Simulation summary

## Ta2WC2Si (I4mm)
PBEsol results
in-plane ρ0 × λ (⊥ c): 9.295 10⁻¹⁶ Ω m²
ρ0 × λ (∥ c): 108.9 10⁻¹⁶ Ω m²
Poisson's ratio (Hill): 0.272
longitudinal wave speed cL in a polycrystal: 5.709 km s⁻¹
S-wave velocity of the polycrystalline material: 3.196 km s⁻¹
Debye temperature from elastic constants: 447.9 K

## Ta (Im-3m), -1% biaxial strain in the (111) plane
r²SCAN+SOC results
in-plane ρ0 × λ (⊥ c): 4.333 10⁻¹⁶ Ω m²
ρ0 × λ (∥ c): 4.276 10⁻¹⁶ Ω m²
energy difference ΔE with respect to the unstrained lattice: 3.621 meV per atom
direction-averaged in-plane stress σip (positive for tension): -3.120 GPa

## HfZn2Ge (P4/mmm)
r2SCAN results
in-plane ρ0 × λ (⊥ c): 10.23 10⁻¹⁶ Ω m²
ρ0 × λ (∥ c): 12.26 10⁻¹⁶ Ω m²

## HfTiMoCu (P4mm)
r2SCAN results
in-plane ρ0 × λ (⊥ c): 8.754 10⁻¹⁶ Ω m²
ρ0 × λ (∥ c): 10.80 10⁻¹⁶ Ω m²

## NbCu2Al3 (P4/mmm)
PBEsol results
in-plane ρ0 × λ (⊥ c): 11.52 10⁻¹⁶ Ω m²
ρ0 × λ (∥ c): 11.45 10⁻¹⁶ Ω m²
Poisson's ratio (Hill): 0.318
longitudinal wave speed cL in a polycrystal: 6.053 km s⁻¹
S-wave velocity of the polycrystalline material: 3.130 km s⁻¹
Debye temperature from elastic constants: 432.6 K

## TiV2 (I4/mmm)
r²SCAN+SOC results
in-plane ρ0 × λ (⊥ c): 5.498 10⁻¹⁶ Ω m²
ρ0 × λ (∥ c): 9.765 10⁻¹⁶ Ω m²

## MoP (P-6m2)
PBEsol results
in-plane ρ0 × λ (⊥ c): 12.45 10⁻¹⁶ Ω m²
ρ0 × λ (∥ c): 8.978 10⁻¹⁶ Ω m²

## NiAs-type TiAs (P63/mmc), at p = 6 GPa
PBEsol results
in-plane ρ0 × λ (⊥ c): 16.39 10⁻¹⁶ Ω m²
ρ0 × λ (∥ c): 8.806 10⁻¹⁶ Ω m²

## TiCu2Ag (P4mm)
r2SCAN results
in-plane ρ0 × λ (⊥ c): 7.418 10⁻¹⁶ Ω m²
ρ0 × λ (∥ c): 14.27 10⁻¹⁶ Ω m²

## LaYSiSe (R3m), using the LaYGeSe cell parameters
PBEsol results
in-plane ρ0 × λ (⊥ c): 44.13 10⁻¹⁶ Ω m²
ρ0 × λ (∥ c): 85.38 10⁻¹⁶ Ω m²

## Mg2PtZn (Fm-3m)
PBEsol results
in-plane ρ0 × λ (⊥ c): 9.341 10⁻¹⁶ Ω m²
ρ0 × λ (∥ c): 9.454 10⁻¹⁶ Ω m²

## TaPtAl (I4mm)
r2SCAN results
in-plane ρ0 × λ (⊥ c): 17.47 10⁻¹⁶ Ω m²
ρ0 × λ (∥ c): 30.27 10⁻¹⁶ Ω m²